P on Ge's site next to Sb on Si's site in zinc-blende SiGe (space group F-43m) (an ordered alloy, charge 0) was studied in r²SCAN, where its average partial charge from Bader analysis of 3 silicon atoms 2.6 Å away from the defect center equals 0.70 e, its average partial charge from Bader analysis of 3 germanium atoms 3.8 Å away from the defect center equals -0.33 e, its average partial charge from Bader analysis of 2 germanium atoms 3.9 Å away from the defect center equals -0.33 e, its average partial charge from Bader analysis of 3 germanium atoms 4.3 Å away from the defect center equals -0.31 e, its average partial charge from Bader analysis of 3 silicon atoms 4.9 Å away from the defect center equals 0.36 e and its Bader charge of one Si atom 6.3 Å from the defect center equals 0.36 e.

The $\mathrm{B_{C}}$-$\mathrm{Ga_{Si}}$ complex in 4H-SiC (4H polytype, charge 0, on the C site with 4 Si at 1.89 Å and the Si site with 4 C at 1.89 to 1.90 Å, atom: Si with 3 C at 1.87 to 1.91 Å and 1 B at 1.92 Å, 1.9 Å from the defect) was studied in r²SCAN, where its net Bader charge on Si in the ground state equals 2.65 e and its defect-induced change in the Bader charge on silicon equals -0.12 e.

Within r²SCAN, the $\mathrm{N_{O}}$-$\mathrm{Si_{Al}}$ complex in sapphire (Al$_{2}$O$_{3}$) (charge -2, atom: Si with 1 N at 1.69 Å and 2 O at 1.76 Å, part of the defect) is found to have a net Bader charge on Si in the ground state of 1.72 e.

Within r²SCAN, brittle cleavage along a (111) sheet of Si solutes occupying Ir lattice sites in Ir (space group Fm$\bar{3}$m) (silicon sheet concentration 3.91/nm², equivalent to 1 in every 4 primitive planar cells, neutral supercell, split at an interlayer distance of 2.22 Å and then relaxed, Si on the exposed face) is found to have a Bader charge on Si of 1.02 e, a nearest Si–Ir separation of 2.501 Å and a Si height above the topmost host atom of 0.00 Å.

A surface Si atom (bonded to 3 Si, and to Pt of the adsorbate; 0.2 Å below the adsorbate-free surface's top heavy atom) beside intact adsorbed Pt(MeCp)Me3 on bare Si(100), with buckled dimers (p(2×2)) (coverage 0.85 per nm²) was studied in r2SCAN on r2SCAN+rVV10 geometries (remark: partly dissociated, with a bond stretched by over 18%; at best metastable, as a reacted form is lower), where its net Bader charge of the silicon atom in the ground state equals 0.74 e and its QTAIM charge of Si in the presence of the core hole, including the hole's charge equals -0.74 e.

Within r2SCAN on r2SCAN+rVV10 geometries, a Si atom (in a molecule with no bond to the surface; bonded to H and 3 N) of intact adsorbed SiH(NMe2)3 on β-Si3N4(0001) with 6.0 NH2 and 6.0 NH per nm² (coverage 0.67 per nm²) is found to have a net Bader charge of the silicon atom in the ground state of 2.98 e, a QTAIM charge of Si in the presence of the core hole, including the hole's charge of 2.72 e and an increase in the adsorbate's Bader electron population with the core hole (an overestimate of the charge transfer) of 0.06.

F on O's site next to Si on Hf's site in HfSiO4 (space group I41/amd) (charge -1) was studied in r²SCAN, where its Bader charge of one Si atom 3.0 Å from the defect center equals 3.19 e, its Bader charge of one O atom 3.0 Å from the defect center equals -1.57 e, its Bader charge of one Hf atom 3.0 Å from the defect center equals 2.74 e, its Bader charge of one O atom 3.1 Å from the defect center equals -1.59 e, its Bader charge of one O atom 3.3 Å from the defect center equals -1.49 e and its Bader charge of one O atom 3.4 Å from the defect center equals -1.48 e.

Within r2SCAN on r2SCAN+rVV10 geometries, a Si atom (in C3H9Si; bonded to 3 C, and to O of the surface) of reacted SiMe3F (split into C3H9Si (on O) and F (on Hf)) on clean ($\bar{1}$11)-oriented monoclinic HfO$_{2}$ surface (surface concentration Γ = 0.76 nm⁻²) (remark: other products may be lower) is found to have a net Bader charge of the silicon atom in the ground state of 2.90 e, a QTAIM charge of Si in the presence of the core hole, including the hole's charge of 2.21 e and an increase in the adsorbate's Bader electron population with the core hole (an overestimate of the charge transfer) of 0.25.